r²SCAN+rVV10 gives the reaction O-H* + Ru(tmm)(CO)3 → O-Ru(CO)3(tmm·H)* (Ru(tmm)(CO)3 = tricarbonyl(trimethylenemethane)ruthenium) at a full inhibitor layer of trimethoxy(propyl)silane (bound by Si(nPr)(OMe)3 + H* → SiC5H13O2* + CH4O; 2.8 per nm²), less one molecule per cell, on amorphous SiO2 with 4.1 OH per nm² (1.45 nm² cell) (remark: an unconfirmed saddle; one patch of a glass that a learned potential made; the slab has a lower form) a reacting H···C separation at the transition state of 1.51 Å, a reacting Ru···O separation at the transition state of 2.23 Å, a reacting O···H separation at the transition state of 1.14 Å and a reacting Ru···C separation at the transition state of 3.35 Å.